Calculated properties

At the r2SCAN level, Pt2AgAu (space group C2/m) shows an unscreened free-electron (Drude) plasma energy of 7.15 eV, a lowest bare plasma energy over all polarisations of 6.30 eV, a plasmonic quality factor −ε1/ε2 at 633 nm of 0.76, a solar absorptance αs (opaque) of 28 %, a daylight transmission at 10 nm thickness of 29 % and a width of the hyperbolic frequency range of 0.00 eV.

At the r2SCAN level, BaLaAu2 (space group P2_1/m) shows an unscreened free-electron (Drude) plasma energy of 2.89 eV, a lowest bare plasma energy over all polarisations of 2.64 eV, a lowest bulk plasmon energy of 10.43 eV, a plasmonic quality factor −ε1/ε2 at 633 nm of 0.51, a solar absorptance αs (opaque) of 43 % and a daylight transmission at 10 nm thickness of 45 %.

According to r2SCAN, Mg3Au (space group P6_3/mmc) has an unscreened free-electron (Drude) plasma energy of 5.77 eV, a lowest bare plasma energy over all polarisations of 4.75 eV, a lowest bulk plasmon energy of 9.85 eV, a plasmonic quality factor −ε1/ε2 at 633 nm of 0.50, a solar absorptance αs (opaque) of 32 % and a daylight transmission at 10 nm thickness of 18 %.

According to r2SCAN, Y3Rh2Al9 (space group Immm) has an unscreened free-electron (Drude) plasma energy of 2.94 eV, a lowest bare plasma energy over all polarisations of 2.57 eV, a lowest bulk plasmon energy of 15.35 eV, a plasmonic quality factor −ε1/ε2 at 633 nm of 0.05, a solar absorptance αs (opaque) of 43 % and a daylight transmission at 10 nm thickness of 22 %.